{"formula": "(100)-oriented TiO2/SiO2 superlattice in the rutile structure", "case": "2 and 1 cation planes in turn, stress-free, space group Pnnm, the ideal rutile cell's axes", "xc": "DFT (PBEsol)", "remark": "the same calculation in r2SCAN+rVV10 missed its lab check; undoped rutile TiO2 comes out much too soft", "ω_soft (E ∥ a) [cm-1]": 155, "b-axis soft-mode frequency [cm-1]": 179, "soft-mode frequency along the c axis [cm-1]": 147, "soft-mode dielectric strength normalised to the sum over all polar phonons (E ∥ a)": 0.22, "relative weight of the soft mode in the phonon part of the permittivity (E ∥ b)": 0.17, "relative weight of the soft mode in the phonon part of the permittivity (E ∥ c)": 0.79}
{"formula": "perovskite-phase SrZrO3", "case": "(110) thin film at a biaxial misfit strain of +2%, Pnma symmetry, a ≤ b in pseudocubic notation", "xc": "DFT (PBEsol)", "remark": "the same calculation in r2SCAN+rVV10 missed its lab check; r2SCAN+rVV10 missed a lab check of how strain shifts anatase's soft mode", "ω_soft (E ∥ a) [cm-1]": 133, "b-axis soft-mode frequency [cm-1]": 133, "soft-mode frequency along the c axis [cm-1]": 104, "soft-mode dielectric strength normalised to the sum over all polar phonons (E ∥ a)": 0.11, "relative weight of the soft mode in the phonon part of the permittivity (E ∥ b)": 0.11, "relative weight of the soft mode in the phonon part of the permittivity (E ∥ c)": 0.52}
{"formula": "superlattice of alternating (111) layers of perovskite SrTiO3 and CaTiO3", "case": "1 and 1 cation planes in turn, stress-free, space group Pmn21, pseudocubic axes a ≤ b ≤ c", "xc": "r2SCAN+rVV10", "remark": "this method missed its lab check; the cell is polar, so this may be a frozen ferroelectric's response; omits the quantum motion that keeps real SrTiO3 non-polar", "ω_soft (E ∥ a) [cm-1]": 62, "b-axis soft-mode frequency [cm-1]": 81, "soft-mode frequency along the c axis [cm-1]": 81, "soft-mode dielectric strength normalised to the sum over all polar phonons (E ∥ a)": 0.99, "relative weight of the soft mode in the phonon part of the permittivity (E ∥ b)": 0.63, "relative weight of the soft mode in the phonon part of the permittivity (E ∥ c)": 0.63}
{"formula": "rutile-phase TiO2 containing 1 Al and 1 Ta in place of Ti atoms per 8 formula units", "case": "lowest-energy configuration found, (101) film coherently strained to MoO2, space group P1, ideal rutile axes", "xc": "DFT (PBEsol)", "remark": "the same calculation in r2SCAN+rVV10 missed its lab check; for one orientation of the dopants; r2SCAN+rVV10 missed a lab check of how strain shifts anatase's soft mode; undoped rutile TiO2 comes out much too soft", "ω_soft (E ∥ a) [cm-1]": 39, "b-axis soft-mode frequency [cm-1]": 39, "soft-mode frequency along the c axis [cm-1]": 116, "soft-mode dielectric strength normalised to the sum over all polar phonons (E ∥ a)": 0.51, "relative weight of the soft mode in the phonon part of the permittivity (E ∥ b)": 0.25, "relative weight of the soft mode in the phonon part of the permittivity (E ∥ c)": 0.17}
{"formula": "Be-doped rock-salt MgO (1 Be replacing Mg in 16 formula units)", "case": "(111) film clamped to the lattice of TiN, space group Cm, pseudocubic axes a ≤ b ≤ c", "xc": "DFT-LDA", "remark": "the same calculation in r2SCAN+rVV10 missed its lab check; r2SCAN+rVV10 missed a lab check of how strain shifts anatase's soft mode", "ω_soft (E ∥ a) [cm-1]": 384, "b-axis soft-mode frequency [cm-1]": 384, "soft-mode frequency along the c axis [cm-1]": 384, "soft-mode dielectric strength normalised to the sum over all polar phonons (E ∥ a)": 0.13, "relative weight of the soft mode in the phonon part of the permittivity (E ∥ b)": 0.13, "relative weight of the soft mode in the phonon part of the permittivity (E ∥ c)": 0.13}
{"formula": "rutile-type TiO2 with 1 Y on the Ti sublattice and 1 Cl on the O sublattice per 8-formula-unit cell", "case": "lowest in energy of the arrangements tried, relaxed to σij = 0, Cm space group, indexed on the ideal rutile cell with a ≤ b", "xc": "r2SCAN+rVV10", "remark": "this method missed its lab check; the cell is polar, so this may be a frozen ferroelectric's response; its symmetry isn't settled; undoped rutile TiO2 comes out much too soft", "ω_soft (E ∥ a) [cm-1]": 18, "b-axis soft-mode frequency [cm-1]": 18, "soft-mode frequency along the c axis [cm-1]": 154, "soft-mode dielectric strength normalised to the sum over all polar phonons (E ∥ a)": 0.11, "relative weight of the soft mode in the phonon part of the permittivity (E ∥ b)": 0.11, "relative weight of the soft mode in the phonon part of the permittivity (E ∥ c)": 0.13}
{"formula": "perovskite CaHfO3", "case": "(001) film at 0% biaxial strain, space group Pnma, pseudocubic axes a ≤ b", "xc": "DFT (PBEsol)", "remark": "the same calculation in r2SCAN+rVV10 missed its lab check; functionals give different space groups; r2SCAN+rVV10 missed a lab check of how strain shifts anatase's soft mode", "ω_soft (E ∥ a) [cm-1]": 181, "b-axis soft-mode frequency [cm-1]": 85, "soft-mode frequency along the c axis [cm-1]": 181, "soft-mode dielectric strength normalised to the sum over all polar phonons (E ∥ a)": 0.26, "relative weight of the soft mode in the phonon part of the permittivity (E ∥ b)": 0.29, "relative weight of the soft mode in the phonon part of the permittivity (E ∥ c)": 0.26}
{"formula": "perovskite SrTiO3 with 1 Zr for Ti in 4 formula units", "case": "(001) film at -1% biaxial strain, space group P1, pseudocubic axes a ≤ b", "xc": "DFT (PBEsol)", "remark": "the same calculation in r2SCAN+rVV10 missed its lab check; for one orientation of the dopants; the cell is polar, so this may be a frozen ferroelectric's response; its symmetry isn't settled; r2SCAN+rVV10 missed a lab check of how strain shifts anatase's soft mode; omits the quantum motion that keeps real SrTiO3 non-polar", "ω_soft (E ∥ a) [cm-1]": 80, "b-axis soft-mode frequency [cm-1]": 80, "soft-mode frequency along the c axis [cm-1]": 36, "soft-mode dielectric strength normalised to the sum over all polar phonons (E ∥ a)": 0.23, "relative weight of the soft mode in the phonon part of the permittivity (E ∥ b)": 0.60, "relative weight of the soft mode in the phonon part of the permittivity (E ∥ c)": 0.15}
{"formula": "perovskite-phase SrTiO3", "case": "(001) film at +3% biaxial strain, space group Ima2, pseudocubic axes a ≤ b", "xc": "DFT-LDA", "remark": "the same calculation in r2SCAN+rVV10 missed its lab check; the cell is polar, so this may be a frozen ferroelectric's response; r2SCAN+rVV10 missed a lab check of how strain shifts anatase's soft mode; omits the quantum motion that keeps real SrTiO3 non-polar", "ω_soft (E ∥ a) [cm-1]": 65, "b-axis soft-mode frequency [cm-1]": 65, "soft-mode frequency along the c axis [cm-1]": 78, "soft-mode dielectric strength normalised to the sum over all polar phonons (E ∥ a)": 0.25, "relative weight of the soft mode in the phonon part of the permittivity (E ∥ b)": 0.25, "relative weight of the soft mode in the phonon part of the permittivity (E ∥ c)": 0.13}
{"formula": "perovskite-phase LaAlO3", "case": "(001)-oriented film under 0% biaxial strain, space group P-1, pseudocubic setting with a ≤ b", "xc": "DFT-LDA", "remark": "the same calculation in r2SCAN+rVV10 missed its lab check; its symmetry isn't settled; r2SCAN+rVV10 missed a lab check of how strain shifts anatase's soft mode", "ω_soft (E ∥ a) [cm-1]": 175, "b-axis soft-mode frequency [cm-1]": 181, "soft-mode frequency along the c axis [cm-1]": 175, "soft-mode dielectric strength normalised to the sum over all polar phonons (E ∥ a)": 0.40, "relative weight of the soft mode in the phonon part of the permittivity (E ∥ b)": 0.70, "relative weight of the soft mode in the phonon part of the permittivity (E ∥ c)": 0.37}
{"formula": "rutile-type TiO2", "case": "I-4 phase, (001) film at 50% of the coherency strain on MoO2, ideal rutile frame with a ≤ b", "xc": "DFT (PBEsol)", "remark": "the same calculation in r2SCAN+rVV10 missed its lab check; r2SCAN+rVV10 missed a lab check of how strain shifts anatase's soft mode; undoped rutile TiO2 comes out much too soft", "ω_soft (E ∥ a) [cm-1]": 113, "b-axis soft-mode frequency [cm-1]": 113, "soft-mode frequency along the c axis [cm-1]": 127, "soft-mode dielectric strength normalised to the sum over all polar phonons (E ∥ a)": 0.52, "relative weight of the soft mode in the phonon part of the permittivity (E ∥ b)": 0.52, "relative weight of the soft mode in the phonon part of the permittivity (E ∥ c)": 0.31}
{"formula": "(001)-oriented TiO2/HfO2 superlattice in the rutile structure", "case": "7 and 1 cation planes in turn, stress-free, space group Pmna, the ideal rutile cell's axes a ≤ b", "xc": "DFT-LDA", "remark": "the same calculation in r2SCAN+rVV10 missed its lab check; undoped rutile TiO2 comes out much too soft", "ω_soft (E ∥ a) [cm-1]": 54, "b-axis soft-mode frequency [cm-1]": 54, "soft-mode frequency along the c axis [cm-1]": 74, "soft-mode dielectric strength normalised to the sum over all polar phonons (E ∥ a)": 0.23, "relative weight of the soft mode in the phonon part of the permittivity (E ∥ b)": 0.23, "relative weight of the soft mode in the phonon part of the permittivity (E ∥ c)": 0.16}